First-principles data

Within r²SCAN, B on Si's site in α-quartz SiO2 (P3221) (charge -1, C2 symmetry, atom: the defect's B, with 4 O as neighbours) is found to have an Einstein frequency along the stiffest axis (all other atoms fixed) of 856 cm⁻¹, a ν̃_E (intermediate-stiffness axis, all other atoms fixed) of 817 cm⁻¹ and a lowest principal Einstein frequency of the atom with the rest of the lattice held fixed of 815 cm⁻¹.